Calculated properties

divanadium pentoxide (V2O5) (P-1, no. 2), P = 6 GPa by r²SCAN => highest zone-centre vibration of the computed cell 1006 cm⁻¹
Ge4Sn2S4TeSe (Cm, no. 8), under biaxial strain of -0.5% in the (001) plane by PET-MAD-S 1.6 (machine-learned potential) (remark: doubtful: it relaxed to a cell whose proportions differ from the given one's by over 8%) => energy relative to the unstrained cell 0.230 meV/atom, mean in-plane stress, positive in tension -0.246 GPa